DFT results

Formula, Space group, Case, Method, Remark, "Binding energy E_b between the vacancy and the S interstitial (zero-point vibrations omitted, positive if binding is favourable) [eV]", "Vacancy trap binding energy for the sulfur interstitial (attraction positive, r2SCAN ZPVE included) [eV]"
Ni₃Si, "Pm-3m, cubic", "S at a vacancy trap on the Si sublattice, S next to 12 Ni", RPBE on rescaled r²SCAN geometries, "not checked against measurements; the small cell strains the interstitial, raising its energy", 4.63, 4.68
ScAl, "Pm-3m, cubic", "S at a vacancy trap on the Al sublattice, S next to 1 Al and 4 Sc", RPBE on rescaled r²SCAN geometries, not checked against measurements, 1.43, 1.44
Pt, "Fm-3m, cubic", "S–vacancy complex, S next to 8 Pt", PBEsol on rescaled r²SCAN geometries, "not checked against measurements; run without spin, though r2SCAN would give the crystal moments; the small cell strains the interstitial, raising its energy", 2.50, 2.53
TiC, "Fm-3m, cubic", "S at a vacancy trap on the Ti sublattice, S next to 5 Ti and 6 C, host C displaced off the lattice sites", RPBE on rescaled r²SCAN geometries, "not checked against measurements; the lowest interstitial has a host atom off its site, which may take a high barrier to reach; in the undisturbed crystal it would dissolve less, bind to vacancies much more strongly and perhaps move faster; the lone vacancy reconstructs, with host C displaced off the lattice sites", 3.14, 3.14